Simulation summary

## polar orthorhombic (Pca21) HfO2 with Y on 6.25% of the cation sites and Nb on 6.25% of the cation sites, (001) film, 0% epitaxial strain, one Hf28Y2Nb2O64 SQS supercell
r²SCAN+rVV10 results
mean O charge state from Bader partitioning, positive for electron loss: -1.35 e